First-principles data

B3LYP-D4/C-PCM with 12 explicit outer waters gives aqueous [Mn(C4H5O6)(H2O)4]⁺ (octahedral, sextet, ligand bound by 1 alcohol OH and 1 carboxyl O, protonated at alcohol O, carboxyl O and coordinated alcohol O; ligand, in any protonation state: L-tartrate) a mean bond length from Mn to the ligand's carboxyl O of 2.186 Å, a mean bond length from Mn to the ligand's alcohol OH of 2.205 Å, a mean bond length from Mn to water of 2.226 Å, a number of hydrogen bonds donated to the outer waters of 10 and a number of hydrogen bonds accepted from the outer waters of 4.